First-principles data

Task: estimate the r2SCAN+rVV10 result for monoclinic Ba6Te3SeI2 (C2/m).
Answer: total DOS at the Fermi energy calculated with SOC 0.35 per eV per atom

Q: What does r2SCAN give for tetragonal Hf2In5 (P4/mbm)?
A: The lightness in the CIE L*a*b* color space is 79, the color coordinate a* is -2, the CIELAB b* is 2 and the CIELAB chroma C* is 3.

Q: What does r2SCAN+SOC give for cubic Fe3Si (Pm-3m)?
A: The spin magnetization is 1.90 T.
In experiments on Fe3Si (Fm-3m), the saturation magnetisation is 1.24 T.

Task: estimate the r2SCAN+rVV10 result for rhombohedral K4ZnAs2 (R-3m).
Answer: hole eff. mass (ab plane) 2.9 m₀ and c-axis hole mass mh,c 16 m₀

Task: estimate the r2SCAN result for cubic YNiCuSn (F-43m).
Answer: computed band gap including spin-orbit coupling 0.00 eV

Q: What does HSE06 give for monoclinic LiV5Cl12 (C2/m)?
A: The computed band gap is 0.91 eV.

Q: What does r2SCAN give for tetragonal SrPdAlGe2 (I-4m2)?
A: The E_f is -0.62 eV atom⁻¹.

Task: estimate the r2SCAN+rVV10 result for monoclinic CH3ON5 (Cc).
Answer: electron effective mass along b 2.6 m₀, me* (11° from [001]) 5.6 m₀ and effective mass of electrons at an angle of 11° to the normal of the (100) plane 15 m₀

Q: What does r2SCAN give for hexagonal W2N (P63/mmc)?
A: The volume is 12.1 A^3/atom.

Q: What does r2SCAN give for SrRhSn2 (Cmcm)?
A: The intensity reflection coefficient at 450 nm is 40 %, the intensity reflection coefficient at 550 nm is 39 %, the intensity reflection coefficient at 633 nm is 41 % and the intensity reflection coefficient at 650 nm is 42 %.

Q: What does r2SCAN give for tetragonal ordered MgHf0.5Zr4.5 (P4/mmm)?
A: The intensity reflection coefficient at 450 nm is 54 %, the intensity reflection coefficient at 550 nm is 56 %, the intensity reflection coefficient at 633 nm is 61 % and the intensity reflection coefficient at 650 nm is 61 %.

Task: estimate the r2SCAN result for hexagonal YbMgSn (P-62m).
Answer: second-order elastic constant C11 91.8 GPa, second-order elastic constant C12 21.0 GPa, second-order elastic constant C13 29.8 GPa, second-order elastic constant C33 93.4 GPa and second-order elastic constant C44 44.3 GPa